CsRbTlCl5 in Imm2 by r2SCANh (remark: doubtful: it includes the strain energy of another functional's geometry) → excess enthalpy over a mechanical mixture of I4mm Cs2TlCl5 and I4mm Rb2TlCl5 2.164 meV atom⁻¹